crystal & space group & case & method & surface energy [J/m²] \\
\hline
Rb3TlAt4 & R-3m & (01-15) slab & r²SCAN+rVV10 & 0.18 \\
MnIrPt & P4mm & (001) slab & r²SCAN & 2.28 \\